DFT results

formula	symmetry	case	functional	remark	result
Sn<sub>4</sub>Mn<sub>3</sub>MgNi<sub>8</sub>	Pm-3m	-	PBE	-	DOS near E<sub>F</sub> (about ±0.4 eV) 0.608 states/eV per atom; electron spin polarization in an energy window around E<sub>F</sub> -18.60 %; largest local magnetic moment (spin contribution) 3.537 μB; mixing enthalpy with respect to Fm-3m Ni<sub>2</sub>MnSn and Fm-3m Ni<sub>2</sub>MgSn 0.903 meV atom⁻¹
Zr3Ti2Si3	P63/mcm	neutral B interstitial, 32-atom cell	PBE	-	DOS near E<sub>F</sub> (about ±0.4 eV) 0.619 states/eV per atom
SnSi<sub>2</sub>Ge<sub>3</sub>	P3m1	-	r2SCAN	-	DOS near E<sub>F</sub> (about ±0.4 eV) 0.052 states/eV per atom
AuScGe	P6<sub>3</sub>mc	neutral Au<sub>Sc</sub> defect, 36-atom simulation cell	rev-vdW-DF2	-	DOS near E<sub>F</sub> (about ±0.4 eV) 0.253 states/eV per atom
NbTiBa<sub>2</sub>O<sub>6</sub>	P4/mmm	neutral Ti<sub>Ba</sub> defect, 30-atom simulation cell	r2SCAN	-	DOS near E<sub>F</sub> (about ±0.4 eV) 0.270 states/eV per atom
PbCdTi<sub>2</sub>	Pmmm	In<sub>Cd</sub> defect, 1 out of 8	r2SCAN	-	DOS near E<sub>F</sub> (about ±0.4 eV) 0.773 states/eV per atom
BiMg<sub>2</sub>Li<sub>2</sub>As	Pmm2	neutral V<sub>Mg</sub> defect (11-fold site), 36-atom simulation cell	PBEsol	-	DOS near E<sub>F</sub> (about ±0.4 eV) 0.179 states/eV per atom
pyrite-type silicon diphosphide	-	neutral V<sub>Si</sub> defect, 24-atom simulation cell	PBEsol	-	DOS near E<sub>F</sub> (about ±0.4 eV) 0.313 states/eV per atom
Pt2PbO4	P-1	N substituting for O (site 4 of 4), 6.25% N	LDA	-	DOS near E<sub>F</sub> (about ±0.4 eV) 0.336 states/eV per atom
TaHfSe<sub>4</sub>	-	Cl<sub>Se</sub> defect (next to 1 Hf and 2 Ta) in a sheet, -3% in-plane biaxial strain, 12.5% Cl doping	r2SCAN	-	DOS near E<sub>F</sub> (about ±0.4 eV) 0.297 states/eV per atom
Mo<sub>3</sub>TaSe<sub>8</sub>	-	neutral V<sub>Se</sub> defect (site 4 of 4) in a sheet, 36-atom simulation cell	r2SCAN+SOC	-	DOS near E<sub>F</sub> (about ±0.4 eV) 0.344 states/eV per atom
WN	P63/mmc	-	RPBE	-	DOS near E<sub>F</sub> (about ±0.4 eV) 0.347 states/eV per atom
CrCTe	Pmn2<sub>1</sub>	N<sub>C</sub> defect, 25% N doping	PBE	-	DOS near E<sub>F</sub> (about ±0.4 eV) 0.430 states/eV per atom; electron spin polarization in an energy window around E<sub>F</sub> 56.08 %; net magnetic moment of the simulation cell (spin only) 9.756 μB; largest local magnetic moment (spin contribution) 2.232 μB
VTi<sub>3</sub>O<sub>8</sub>	C2/m	-	PBEsol	doubtful	DOS near E<sub>F</sub> (about ±0.4 eV) 0.286 states/eV per atom; electron spin polarization in an energy window around E<sub>F</sub> 83.12 %
GaAlNb<sub>6</sub>	Pm-3	Pb<sub>Ga</sub> defect, 1 out of 4	r2SCAN	-	DOS near E<sub>F</sub> (about ±0.4 eV) 1.151 states/eV per atom
VTiSiGe	Pm	-0.8% biaxial strain in the (010) plane, indexed on the ordered cell	PBEsol	-	DOS near E<sub>F</sub> (about ±0.4 eV) 0.692 states/eV per atom
Ti (titanium)	Cmmm	Hf<sub>Ti</sub> defect (14-fold site), biaxial ε<sub>∥</sub> = +3% on (10-10), 8.33% Hf	r2SCAN+D3(BJ)	-	DOS near E<sub>F</sub> (about ±0.4 eV) 0.990 states/eV per atom
perovskite-type Rh<sub>3</sub>LaB	-	-	PBEsol	doubtful	DOS near E<sub>F</sub> (about ±0.4 eV) 0.537 states/eV per atom
PdPt<sub>3</sub>Ge<sub>2</sub>Si<sub>2</sub>	Pm	Ga<sub>Si</sub> defect (8-fold site), 1 out of 8	PBE	-	DOS near E<sub>F</sub> (about ±0.4 eV) 0.254 states/eV per atom
SnInAu<sub>2</sub>Sb<sub>2</sub>	R3m	neutral Au<sub>Sn</sub> defect, 24-atom simulation cell	PBE	-	DOS near E<sub>F</sub> (about ±0.4 eV) 0.407 states/eV per atom
Ti<sub>2</sub>SiGe	Pm	Zn<sub>Si</sub> defect (site 1 of 4), 1 out of 8	optB88-vdW	-	DOS near E<sub>F</sub> (about ±0.4 eV) 0.584 states/eV per atom
Sn<sub>5</sub>CdO<sub>6</sub>	Pmm2	Sb<sub>Sn</sub> defect (site 2 of 3), 1 out of 10	PBE	-	DOS near E<sub>F</sub> (about ±0.4 eV) 0.139 states/eV per atom
Ta<sub>3</sub>Ge<sub>5</sub>Si	C2	neutral V<sub>Ge</sub> defect (next to 5 Ge and 5 Ta), 27-atom simulation cell	LDA	-	DOS near E<sub>F</sub> (about ±0.4 eV) 0.348 states/eV per atom
Si<sub>5</sub>C<sub>3</sub>Sn<sub>2</sub>	Cm	-	SCAN	-	DOS near E<sub>F</sub> (about ±0.4 eV) 0.178 states/eV per atom